Simulation summary

We ran PBEsol on the TaPd (110) surface (P4/nmm, No. 129) (7.0 Å film) and found that its calculated band-gap energy is 0.0 eV.
When HgAlBSnO6 (R3, No. 146) is calculated with SCAN+rVV10, the mean atomic volume is 12 Å³ per atom.
When the ordered In0.6Al0.4P0.2As0.8 (100) surface (Imm2, No. 44) (4.1 Å film) is calculated with OFR2 (remark: doubtful: it includes the strain energy of another functional's geometry), the surface energy σ is 0.6 J/m².
When Fe_S in gallium(II) sulfide (GaS) (R-3m, No. 166) (1 in 26) is calculated with LDA, the total magnetic moment per cell is 2 μ_B.